At the BLYP level, tetragonal RbCa$_2$AsSe [I$\bar{4}$m2, tetragonal] shows a volume of 42.9 Å³ per atom.
At the PBE0 level, rhombohedral ordered Sc$_{0.5}$Ga$_{0.5}$N [R$\bar{3}$m, rhombohedral] (at the lattice parameters of ScInN$_2$) shows a calculated band gap of 2.54 eV.